Simulation summary

Sn₄Hf₅ (P6₃/mcm, hexagonal) was studied in OFR2, where its density of states within about 0.4 eV of the Fermi level equals 0.524 states/eV per atom.
Within mBEEF, Rh₆MgSi₄ (P-6m2, hexagonal) is found to have a density of states within about 0.4 eV of the Fermi level of 0.364 states/eV per atom.
Within vdW-DF2, Ca2Ni (P-1) is found to have a density of states within about 0.4 eV of the Fermi level of 0.848 states/eV per atom.
Zn substituting for Ga in Ba4SrGaAl5 (P-6m2) (1 in 4) was studied in r2SCAN meta-GGA, where its density of states within about 0.4 eV of the Fermi level equals 0.623 states/eV per atom.
Nb_Hf (site 1 of 2) in Zr₂Hf₄C₅ (R-3m, rhombohedral) (substituted fraction x = 1/12) was studied in HSE06 hybrid DFT, where its density of states within about 0.4 eV of the Fermi level equals 0.326 states/eV per atom.
V_Ag⁰ (12-fold site) in Al₇Ag₅Sr (Cm, monoclinic) (26-atom supercell) was studied in r2SCAN+D3(BJ)+SOC, where its density of states within about 0.4 eV of the Fermi level equals 0.252 states/eV per atom.
Within DFT (PBEsol), Cu₂Au (P6₃/mmc, hexagonal) is found to have a density of states within about 0.4 eV of the Fermi level of 0.322 states/eV per atom.
Ga substituting for Fe (15-fold site) in Fe5Si3 (P63/mcm) (1 in 20) was studied in HSE06 hybrid DFT, where its density of states within about 0.4 eV of the Fermi level equals 0.222 states/eV per atom, its spin polarisation near the Fermi level equals -24.01 % and its largest spin moment on one atom equals 2.740 μB.